TASK gives an O vacancy with 2 N in place of 2 O beside it near the interface of amorphous SiO2 on amorphous InGaZnO4 (model 2) (0.5 Å into the amorphous InGaZnO4 from interface 1) (remark: one site in one model; the glass itself may hold the carrier; the same calculation in HSE06 missed its lab check) a transition level above valence band of amorphous InGaZnO4 (+1/0) of 0.70 eV.
r²SCAN predicts that interstitial O near the a-Al2O3/a-InGaZnO4 interface (5.3 Å into the amorphous InGaZnO4 from interface 2, bonded to 1 Ga + 1 O + 1 Zn at charge +2, bonded to 1 Ga + 2 In at charge -2) (remark: one site in one model; the glass itself may hold the carrier; not converged with the cell's size; its depth differs with its charge; the same calculation in HSE06 missed its lab check) has a transition level above valence band of amorphous InGaZnO4 (0/-2) of 0.90 eV.